Simulation summary

RaPtH3 in C2/c | r2SCAN+rVV10 | density 8.91 g/cm3 | decomposition energy (negative if stable) 34 meV per atom | energy of cohesion 3.55 eV per atom
Zr11VO24 in #1 | r2SCAN+U | density 5.67 g/cm3 | decomposition energy (negative if stable) 21 meV per atom
La3As2Se in Immm | r2SCAN+rVV10 | density 6.17 g/cm3 | decomposition energy (negative if stable) -6 meV per atom | energy of cohesion 5.62 eV per atom | DOS at the Fermi level 0.31 per eV per atom
Mn3Ge in Cmcm | r²SCAN | density 6.57 g/cm3 | decomposition energy (negative if stable) 38 meV per atom | energy of cohesion 3.51 eV per atom | DOS at the Fermi level 0.47 per eV per atom
monoclinic neodymium dititanate in #4 | r2SCAN+U | density 6.03 g/cm3 | decomposition energy (negative if stable) -31 meV per atom [experiment: Nd2Ti2O7 (P21/m): density 5850 kg/m³]
Cd2ZnTe3 in P42/mmc | r2SCAN+rVV10 | density 4.59 g/cm3 | decomposition energy (negative if stable) 179 meV per atom | energy of cohesion 2.32 eV per atom
CaMg2Sb2 in P-3m1 | r²SCAN | density 3.88 g/cm3 | decomposition energy (negative if stable) -98 meV per atom | energy of cohesion 3.01 eV per atom [experiment: density 3.95 g/cm³ (Al2CaSi2 type, direct density measurement)]
Zr2TiGeO8 in #82 | r2SCAN+rVV10 | density 5.66 g/cm3 | decomposition energy (negative if stable) -3 meV per atom | energy of cohesion 6.88 eV per atom
Y4C2F in #74 | r²SCAN | density 4.98 g/cm3 | decomposition energy (negative if stable) 39 meV per atom | energy of cohesion 5.85 eV per atom | DOS at the Fermi level 0.40 per eV per atom
Ag2CdSiTe3S in #8 | r2SCAN+rVV10 | density 5.64 g/cm3 | decomposition energy (negative if stable) 63 meV per atom | energy of cohesion 3.14 eV per atom
MgVO2 in #166 | r2SCAN+U | density 4.61 g/cm3 | decomposition energy (negative if stable) 4 meV per atom
Hg2CdZnSeS3 in #25 | r2SCAN+rVV10 | density 6.38 g/cm3 | decomposition energy (negative if stable) 41 meV per atom | energy of cohesion 2.58 eV per atom
PdF2 (palladium(II) fluoride) in #205 | r²SCAN | density 6.33 g/cm3 | decomposition energy (negative if stable) -95 meV per atom | energy of cohesion 3.37 eV per atom [experiment: PdF2 (phase not stated): cohesive energy 3.46 eV per atom (heats of formation); PdF2 (tetragonal, P42/mnm): density 5.8 g/cm³]
CsYP2Se6 in #149 | r2SCAN+rVV10 | density 3.61 g/cm3 | decomposition energy (negative if stable) 59 meV per atom | energy of cohesion 3.75 eV per atom
VGe2 (vanadium digermanide) in #139 | r²SCAN | density 7.50 g/cm3 | decomposition energy (negative if stable) 144 meV per atom | energy of cohesion 4.22 eV per atom | DOS at the Fermi level 0.40 per eV per atom
CaY3CO3 in #221 | r²SCAN | density 5.25 g/cm3 | decomposition energy (negative if stable) 11 meV per atom | energy of cohesion 6.41 eV per atom | DOS at the Fermi level 0.17 per eV per atom
CsRbInSb2 in Cmcm | r2SCAN+rVV10 | density 4.59 g/cm3 | decomposition energy (negative if stable) 31 meV per atom | energy of cohesion 2.50 eV per atom
(NO)(SO3F) in #1 | rev-vdW-DF2 | density 2.21 g/cm3 | decomposition energy (negative if stable) -5 meV per atom
SrSnTe2 in C2/m | r²SCAN | density 5.42 g/cm3 | decomposition energy (negative if stable) 42 meV per atom | energy of cohesion 3.51 eV per atom
Lu3GeS2 in C2/c | r²SCAN | density 8.75 g/cm3 | decomposition energy (negative if stable) -13 meV per atom | energy of cohesion 5.60 eV per atom | DOS at the Fermi level 0.23 per eV per atom
C15 KBi2 | r²SCAN | density 7.03 g/cm3 | decomposition energy (negative if stable) -28 meV per atom | energy of cohesion 2.16 eV per atom | DOS at the Fermi level 0.39 per eV per atom
Li2BeZnAs2 in #122 | r²SCAN | density 4.20 g/cm3 | energy of cohesion 2.92 eV per atom
petříčekite (copper diselenide) | vdW-DF-cx | density 6.40 g/cm3 | decomposition energy (negative if stable) -36 meV per atom | DOS at the Fermi level 0.48 per eV per atom
NaMgN in #129 | r²SCAN | density 2.51 g/cm3 | energy of cohesion 2.97 eV per atom